First-principles data

CaFeNiSi2 in C2 by r2SCAN+rVV10 -> cell volume per atom 14.9 Å³ per atom
tetragonal Sr4Hf3RuO12 in P4/mmm by DFT (r2SCAN) -> cell volume per atom 13.5 Å³ per atom
tetragonal BaLi2O2 in I41/amd by DFT (PBEsol) -> cell volume per atom 15.6 Å³ per atom
ZrCuSiP in P4/nmm by MACE-MPA-0 (machine-learned potential) -> cell volume per atom 15.3 Å³ per atom